{"compound": "orthorhombic TiZr2O4", "space_group": "Fmmm", "method": "SevenNet-l3i5 (machine-learned potential)", "energy of mixing ΔE_mix (reference states: Ti3O4 and Zr3O4, both in space group I4/mmm) [meV per atom]": 2.896}